{"formula": "gas-phase ion-pair formation e⁻ + As(vinyl)2 → As(vinyl)⁻ + C2H3⁺ + e⁻", "xc": "PBE0-D3(BJ)//ωB97X-D3(BJ)", "remark": "not checked against measurements", "thermochemical threshold energy at 0 K [eV]": 10.74}
{"formula": "the gas-phase ion-pair formation e⁻ + Cu(CNMe) → Cu⁺ + CNMe⁻ (as loosely held pieces) + e⁻", "case": "CNMe: methyl isocyanide", "xc": "ωB97M-V//ωB97X-D3(BJ)", "remark": "not checked against measurements", "thermochemical threshold energy at 0 K [eV]": 8.59}
{"formula": "ion-pair production in the gas phase (e + C2F5CN → C2F5⁺ + CN⁻ + e)", "case": "parent molecule: pentafluoropropionitrile", "xc": "r2SCAN-D4//ωB97X-D3(BJ)", "remark": "not checked against measurements", "thermochemical threshold energy at 0 K [eV]": 10.04}
{"formula": "the gas-phase dissociative electron attachment e⁻ + SiMe2(OMe)2 → SiMe(OMe)2⁻ + CH3", "xc": "ωB97M-V//ωB97X-D3(BJ)", "remark": "not checked against measurements", "thermochemical threshold energy at 0 K [eV]": 2.92}
{"formula": "appearance of O⁺ from gaseous OsOF under electron impact (co-products: OsF + 2 e⁻)", "xc": "r2SCAN-D4//ωB97X-D3(BJ)", "remark": "not checked against measurements; includes a large, rough spin-orbit shift", "thermochemical threshold energy at 0 K [eV]": 19.64}
{"formula": "the gas-phase dissociative electron attachment e⁻ + AlMe2(SH) → AlMe(SH) + CH3⁻", "xc": "CCSD(T)//ωB97X-D3(BJ)", "remark": "not checked against measurements", "thermochemical threshold energy at 0 K [eV]": 3.47}
{"formula": "the gas-phase dissociative electron attachment e⁻ + Ir(CO)2(NO) → Ir(CO)2⁻ + NO", "xc": "B2GP-PLYP-D3(BJ)//ωB97X-D3(BJ)", "remark": "not checked against measurements", "thermochemical threshold energy at 0 K [eV]": -0.09}
{"formula": "appearance of O⁺ from gaseous GeOBr2 under electron impact (co-products: GeBr2 + 2 e⁻)", "xc": "B2GP-PLYP-D3(BJ)//ωB97X-D3(BJ)", "remark": "not checked against measurements", "thermochemical threshold energy at 0 K [eV]": 17.08}